* Sc11Nb3O24 (P1): DFT (r2SCAN) ΔEf -3.61 eV/atom
* FeNiB2 (Amm2, #38): DFT (r2SCAN) maximum local magnetic moment 1.80 Bohr magnetons, magnetic polarization J 0.00 T, absolute spin polarisation at the Fermi level 0.00 %, min(E_non-FM) − EFM -11 meV per magnetic atom